[LDA] LaY₅Al₂O₁₂ (Cm, No. 8): calculated smallest direct gap = 4.479 eV
[revPBE] Pb2CGe (P-4m2): volume = 26.6 Å³ per atom